Computed values

Crystal & Symmetry & Case & Method & Remark & Orbital magnetoresistance with the field perpendicular to the current (three-axis average, field × mean free path = 100 T nm) [%] & Orbital magnetoresistance with the field perpendicular to the current (three-axis average, field × mean free path = 1000 T nm) [%] & Orbital Δρ∥/ρ0 averaged over three axes at Bℓ = 100 T·nm [%] & Orbital Δρ∥/ρ0 averaged over three axes at Bℓ = 1000 T·nm [%] \\
\hline
ScAuAl & P-62c & r2SCAN structure & PBEsol + Boltzmann transport with a constant mean free path & not checked against measurements & 3.2 & 40 & 0.87 & 8.6 \\